Crystal & System & Theory & Remark & Result \\
\hline
Si(110) with a monolayer of H (one on each outermost Si atom) & etch step (*Si)(*SiH)2Si• + SF4(g) → (*Si)(*SiH)2SiF + SF3(g) (the dangling bond taking F from SF4), 1.25 nm² cell & r2SCAN+rVV10 & - & change in the cell's outward dipole (at the transition state, from the surface before the step) -0.31 e Å; Hirshfeld charge of the reacting Si atom (at the transition state) 0.08 e; Hirshfeld charge of the reacting S atom (at the transition state) 0.45 e; Hirshfeld charge of the reacting F atom (at the transition state) -0.19 e \\
amorphous In-Zn oxide (In:Zn = 1:2) & O atom (bonded to 1 In and 3 Zn; 3.76 Å from the defect) at an O vacancy holding one H (charge -1; as H on metal; the missing O was bonded to 2 In and 2 Zn; nearest metals Zn at 1.9 Å, In at 1.9 Å, Zn at 2.4 Å, In at 2.6 Å and Zn at 3.0 Å) & DFT (r2SCAN) & not checked against measurements; a learned potential made the glass; it may ionize in a larger cell; metals trap two of the electrons, and in HSE06 such forms are almost never as stable as charge +1; without the cell's charged background, about 0.2 eV higher per unit of positive charge; with the core hole its sign may differ & initial-state O 1s binding-energy shift (relative to its element's mean in the defect-free film) 0.31 eV; initial-state O 1s binding-energy shift (relative to the same atom without the defect) 0.06 eV \\
reactant complex of the gas-phase oxidative addition IrCp + NH3 → IrH(NH2)Cp & triplet & ωB97X-D3(BJ) & - & N-H distance (bond that the reaction breaks) 1.02 Å; N-H Mayer bond order (bond that the reaction breaks) 0.97; Ir-N distance (bond that the reaction forms) 2.14 Å; Ir-N Mayer bond order (bond that the reaction forms) 0.52; Ir-H distance (bond that the reaction forms) 2.66 Å; Ir-H Mayer bond order (bond that the reaction forms) 0.00 \\
the reaction Ir(MeCp)(cod)* → Ir(cod)* + (MeCp)* on Ir(211) precovered with 7.7 CO per nm² & 1.82 nm² cell, cod: 1,5-cyclooctadiene & optB88-vdW//rev-vdW-DF2 & the same calculation in rev-vdW-DF2 missed its lab check on clean surfaces' barriers; no saddle, and the path may rise further & energy of the proposed path's top above the adsorbed reactant 1.16 eV; energy of the proposed path's top relative to the gas-phase reactant -0.25 eV \\